Computed values

We ran PBE0-D3(BJ)//ωB97X-D3(BJ) on gaseous MoCp(CO)⁻ (quintet, anion of: carbonyl(cyclopentadienyl)molybdenum) (remark: a ground state's spin is unsure) and found that its electronic energy of the triplet state with respect to the quintet state is 0.03 eV. We ran ωB97M-V//ωB97X-D3(BJ) on gaseous CoCl2(NHMe2)⁺ (quintet, cation of: dichloro(dimethylamine)cobalt) and found that its electronic energy of the triplet state with respect to the quintet state is 0.29 eV. We ran r²SCAN-D4//ωB97X-D3(BJ) on gaseous V(NEtMe) (name: (ethylmethylamido)vanadium) (remark: the triplet is spin-contaminated, so the true gap may differ much) and found that its electronic energy of the triplet state with respect to the quintet state is 0.72 eV. When gaseous OsBr⁻ (quintet, anion of: osmium monobromide) is calculated with ωB97M-V//ωB97X-D3(BJ) (remark: the triplet is spin-contaminated, so the true gap may differ much), the electronic energy of the triplet state with respect to the quintet state is 0.60 eV. We ran B2GP-PLYP-D3(BJ)//ωB97X-D3(BJ) on gaseous RuHF (name: fluorohydridoruthenium) (remark: a ground state's spin is unsure) and found that its electronic energy of the triplet state with respect to the quintet state is 0.29 eV. When gaseous MoHF2⁻ (quintet, anion of: difluorohydridomolybdenum) is calculated with PBE0-D3(BJ)//ωB97X-D3(BJ), the electronic energy of the triplet state with respect to the quintet state is 0.54 eV. When gaseous ReO⁺ (quintet, cation of: rhenium monoxide) is calculated with ωB97M-V//ωB97X-D3(BJ) (remark: a ground state's spin is unsure), the electronic energy of the triplet state with respect to the quintet state is 0.00 eV. We ran r²SCAN-D4//ωB97X-D3(BJ) on gaseous MoCl(PMe3)2⁺ (quintet, cation of: chlorobis(trimethylphosphine)molybdenum) and found that its electronic energy of the triplet state with respect to the quintet state is 0.41 eV. We ran B2GP-PLYP-D3(BJ)//ωB97X-D3(BJ) on gaseous MnH(CO)2 (name: dicarbonylhydridomanganese) (remark: a ground state's spin is unsure; spin-contaminated) and found that its electronic energy of the triplet state with respect to the quintet state is -0.12 eV. We ran r²SCAN-D4//ωB97X-D3(BJ) on gaseous Mn(CO)4⁺ (quintet, cation of: tetracarbonylmanganese) (remark: a ground state's spin is unsure) and found that its electronic energy of the triplet state with respect to the quintet state is -0.14 eV. When gaseous FeS (name: iron monosulfide) is calculated with PBE0-D3(BJ)//ωB97X-D3(BJ) (remark: the triplet is spin-contaminated, so the true gap may differ much), the electronic energy of the triplet state with respect to the quintet state is 0.82 eV. We ran PBE0-D3(BJ)//ωB97X-D3(BJ) on gaseous FeO2 (name: iron dioxide) (remark: the triplet is spin-contaminated, so the true gap may differ much; a ground state's spin is unsure) and found that its electronic energy of the triplet state with respect to the quintet state is 0.21 eV. We ran B2GP-PLYP-D3(BJ)//ωB97X-D3(BJ) on gaseous MoCl2(PMe3)2 (name: dichlorobis(trimethylphosphine)molybdenum) (remark: a ground state's spin is unsure) and found that its electronic energy of the triplet state with respect to the quintet state is -0.11 eV. We ran ωB97M-V//ωB97X-D3(BJ) on gaseous Nb(NMe2) (name: (dimethylamido)niobium) (remark: the triplet is spin-contaminated, so the true gap may differ much) and found that its electronic energy of the triplet state with respect to the quintet state is 0.41 eV. When gaseous CoBr2⁺ (quintet, cation of: cobalt dibromide) is calculated with r²SCAN-D4//ωB97X-D3(BJ) (remark: the triplet is spin-contaminated, so the true gap may differ much; a ground state's spin is unsure), the electronic energy of the triplet state with respect to the quintet state is 0.84 eV. When gaseous RuH2F⁺ (quintet, rearranged, cation of: fluorodihydridoruthenium) is calculated with B2GP-PLYP-D3(BJ)//ωB97X-D3(BJ), the electronic energy of the triplet state with respect to the quintet state is 0.37 eV.